PBEsol on HSE06 geometries predicts that the model's 6 O atoms bonded to two Al and one Ga in the amorphous Al2O3 in a stack of non-crystalline Al2O3 layer over a non-crystalline InGa3Zn2O8 underlayer (remark: atoms' shifts narrowly missed their lab check; one small model of the interface; includes this model's interface dipole) has a mean initial-state O 1s binding-energy shift (relative to the mean line inside the amorphous InGa3Zn2O8) of -0.43 eV, a lowest initial-state O 1s binding-energy shift (relative to the mean line inside the amorphous InGa3Zn2O8) of -0.99 eV and a highest initial-state O 1s binding-energy shift (relative to the mean line inside the amorphous InGa3Zn2O8) of 0.10 eV.
r2SCAN meta-GGA gives the 11 non-hydroxyl O atoms (those within 4 Å of the defect) at interstitial H (charge +1; as a hydroxyl; nearest metals Zn at 2.4 Å, Zn at 2.4 Å, Zn at 2.4 Å, Ga at 2.4 Å and In at 2.7 Å) in a-InGaZnO4 at a low density of 5.53 g/cm³ (remark: not checked against measurements; a learned potential made the glass; without the cell's charged background, about 0.2 eV higher per unit of positive charge) a mean initial-state O 1s binding-energy shift (relative to the same atoms without the defect) of 0.11 eV.
r2SCAN meta-GGA gives the 96 O atoms in amorphous In-Ga-Zn oxide (In:Ga:Zn = 1:3:2) (defect-free, quenched sample 2) (remark: not checked against measurements; a learned potential made the glass) a mean initial-state O 1s binding-energy shift (of the 10 bonded to 1 In and 2 Ga, relative to the mean of all) of 0.06 eV, a mean initial-state O 1s binding-energy shift (of the 5 bonded to 1 In, 2 Ga and 1 Zn, relative to the mean of all) of 0.24 eV, a mean initial-state O 1s binding-energy shift (of the 12 bonded to 1 In, 1 Ga and 1 Zn, relative to the mean of all) of -0.24 eV and a mean initial-state O 1s binding-energy shift (of the 7 bonded to 1 In, 1 Ga and 2 Zn, relative to the mean of all) of 0.08 eV.
r2SCAN meta-GGA gives the 13 non-hydroxyl O atoms (those within 4 Å of the defect) at interstitial H (charge +1; as a hydroxyl; nearest metals Ga at 2.5 Å, Ga at 2.6 Å, Ga at 2.6 Å, Ga at 3.2 Å and Ga at 3.3 Å) in amorphous Ga2O3 (remark: not checked against measurements; a learned potential made the glass; without the cell's charged background, about 0.2 eV higher per unit of positive charge) a mean initial-state O 1s binding-energy shift (relative to the same atoms without the defect) of 0.05 eV.
PBEsol on HSE06 geometries predicts that the model's 8 O atoms bonded to one Ga, one In and one Zn in the amorphous InGaZnO4 in a stack of non-crystalline Al2O3 layer over a non-crystalline InGaZnO4 underlayer (remark: atoms' shifts narrowly missed their lab check; one small model of the interface) has a mean initial-state O 1s binding-energy shift (relative to the mean line inside the amorphous InGaZnO4) of -0.33 eV, a lowest initial-state O 1s binding-energy shift (relative to the mean line inside the amorphous InGaZnO4) of -0.89 eV and a highest initial-state O 1s binding-energy shift (relative to the mean line inside the amorphous InGaZnO4) of -0.02 eV.
PBEsol on r²SCAN geometries gives the model's 24 O atoms bonded to two Zr and one Hf in the orthorhombic Hf0.5Zr0.5O2 in a stack of orthorhombic Hf0.5Zr0.5O2 thin film between (111)-oriented TiN electrodes, with 5.6 additional oxygen atoms per square nanometer (remark: atoms' shifts narrowly missed their lab check; one small model of the interface; the oxide has a head-to-head domain wall; the shift's zero is unsure by a few tenths of an eV) a mean initial-state O 1s binding-energy shift (relative to the mean line 3 to 5.5 Å from the metal in the orthorhombic Hf0.5Zr0.5O2) of -0.43 eV, a lowest initial-state O 1s binding-energy shift (relative to the mean line 3 to 5.5 Å from the metal in the orthorhombic Hf0.5Zr0.5O2) of -0.66 eV and a highest initial-state O 1s binding-energy shift (relative to the mean line 3 to 5.5 Å from the metal in the orthorhombic Hf0.5Zr0.5O2) of -0.32 eV.
r2SCAN meta-GGA gives the 15 O atoms (those within 4 Å of the defect) at an O vacancy holding one H (charge -1; as H on metal; the missing O was bonded to 2 In and 1 Ga; nearest metals In at 1.9 Å, Ga at 2.1 Å, In at 2.3 Å, Zn at 2.7 Å and Zn at 3.2 Å) in a-InGaZnO (In:Ga:Zn = 2:1:1) (remark: not checked against measurements; a learned potential made the glass; it may ionize in a larger cell; metals trap two of the electrons, and in HSE06 such forms are almost never as stable as charge +1; without the cell's charged background, about 0.2 eV higher per unit of positive charge) a mean initial-state O 1s binding-energy shift (relative to the same atoms without the defect) of -0.08 eV.
r2SCAN meta-GGA predicts that the 11 non-hydroxyl O atoms (those within 4 Å of the defect) at interstitial H (charge +1; as a hydroxyl; nearest metals Ga at 2.4 Å, Zn at 2.5 Å, In at 2.5 Å, Zn at 2.7 Å and In at 2.7 Å) in a-InGaZnO (In:Ga:Zn = 4:2:3) (remark: not checked against measurements; a learned potential made the glass; without the cell's charged background, about 0.2 eV higher per unit of positive charge) has a mean initial-state O 1s binding-energy shift (relative to the same atoms without the defect) of 0.11 eV.
PBEsol on r²SCAN geometries predicts that the model's 70 O atoms bonded to two Si in the amorphous SiO2 in a stack of amorphous SiO2 film with W(110) top and bottom electrodes and 1.8 × 10¹⁴ cm⁻² of extra oxygen (remark: atoms' shifts narrowly missed their lab check; one small model of the interface; the stack has a lower, rebuilt form; the shift's zero is unsure by a few tenths of an eV) has a mean initial-state O 1s binding-energy shift (relative to the mean line 3 to 5.5 Å from the metal in the amorphous SiO2) of 0.00 eV, a lowest initial-state O 1s binding-energy shift (relative to the mean line 3 to 5.5 Å from the metal in the amorphous SiO2) of -0.34 eV and a highest initial-state O 1s binding-energy shift (relative to the mean line 3 to 5.5 Å from the metal in the amorphous SiO2) of 0.22 eV.
PBEsol on HSE06 geometries predicts that the model's 6 O atoms bonded to two In and one Si in the amorphous SiO2 in a stack of non-crystalline SiO2 layer over a non-crystalline InGaZnO4 underlayer (remark: atoms' shifts narrowly missed their lab check; one small model of the interface; includes this model's interface dipole) has a mean initial-state O 1s binding-energy shift (relative to the mean line inside the amorphous InGaZnO4) of -0.13 eV, a lowest initial-state O 1s binding-energy shift (relative to the mean line inside the amorphous InGaZnO4) of -0.79 eV and a highest initial-state O 1s binding-energy shift (relative to the mean line inside the amorphous InGaZnO4) of 0.40 eV.
r2SCAN meta-GGA gives the 11 O atoms (those within 4 Å of the defect) at interstitial H (charge -1; as H on metal; nearest metals Zn at 1.6 Å, Zn at 1.6 Å, In at 2.7 Å, Zn at 3.1 Å and Zn at 3.2 Å) in a-InGaZnO (In:Ga:Zn = 1:3:6) (remark: not checked against measurements; a learned potential made the glass; usually not the lowest form at this charge; includes a lasting rearrangement of the glass; without the cell's charged background, about 0.2 eV higher per unit of positive charge) a mean initial-state O 1s binding-energy shift (relative to the same atoms without the defect) of -0.17 eV.
r2SCAN meta-GGA gives the 13 O atoms (those within 4 Å of the defect) at an O vacancy holding one H (charge +1; as H on metal; the missing O was bonded to 4 In; nearest metals In at 2.2 Å, In at 2.2 Å, In at 2.3 Å, In at 2.3 Å and In at 3.4 Å) in a-InGaZnO (In:Ga:Zn = 10:1:1) (remark: not checked against measurements; a learned potential made the glass; without the cell's charged background, about 0.2 eV higher per unit of positive charge) a mean initial-state O 1s binding-energy shift (relative to the same atoms without the defect) of 0.14 eV.
r2SCAN meta-GGA predicts that the 10 non-hydroxyl O atoms (those within 4 Å of the defect) at interstitial H (charge -1; as a hydroxyl; nearest metals Zn at 2.3 Å, Zn at 2.4 Å, In at 2.7 Å, Zn at 2.7 Å and Zn at 2.8 Å) in amorphous oxide of In and Zn in the atomic ratio 1:3 (remark: not checked against measurements; a learned potential made the glass; it may ionize in a larger cell; metals trap two of the electrons, and in HSE06 such forms are almost never as stable as charge +1; without the cell's charged background, about 0.2 eV higher per unit of positive charge) has a mean initial-state O 1s binding-energy shift (relative to the same atoms without the defect) of -0.18 eV.
r2SCAN meta-GGA gives the 12 non-hydroxyl O atoms (those within 4 Å of the defect) at interstitial H (charge -1; as a hydroxyl; nearest metals Ga at 2.5 Å, Ga at 2.5 Å, Ga at 2.5 Å, In at 2.5 Å and Ga at 3.1 Å) in amorphous oxide of In and Ga in the atomic ratio 1:1 (remark: not checked against measurements; a learned potential made the glass; metals trap two of the electrons, and in HSE06 such forms are almost never as stable as charge +1; includes a lasting rearrangement of the glass; without the cell's charged background, about 0.2 eV higher per unit of positive charge) a mean initial-state O 1s binding-energy shift (relative to the same atoms without the defect) of -0.08 eV.
r2SCAN meta-GGA gives the 18 O atoms (those within 4 Å of the defect) at an O vacancy holding one H (charge -1; as H on metal; the missing O was bonded to 3 In and 1 Zn; nearest metals In at 1.7 Å, In at 2.1 Å, In at 2.5 Å, In at 2.7 Å and Zn at 3.7 Å) in a-InGaZnO (In:Ga:Zn = 3:1:2) (remark: not checked against measurements; a learned potential made the glass; it may ionize in a larger cell; metals trap two of the electrons, and in HSE06 such forms are almost never as stable as charge +1; without the cell's charged background, about 0.2 eV higher per unit of positive charge) a mean initial-state O 1s binding-energy shift (relative to the same atoms without the defect) of 0.02 eV.
r2SCAN meta-GGA predicts that the 10 O atoms (those within 4 Å of the defect) at an O vacancy (charge 0; the missing O was bonded to 2 Ga and 1 Zn; nearest metals Ga at 1.4 Å, Ga at 1.6 Å, Zn at 1.7 Å, Zn at 3.3 Å and Zn at 3.4 Å) in amorphous oxide of Ga and Zn in the atomic ratio 1:5 (remark: not checked against measurements; a learned potential made the glass) has a mean initial-state O 1s binding-energy shift (relative to the same atoms without the defect) of -0.01 eV.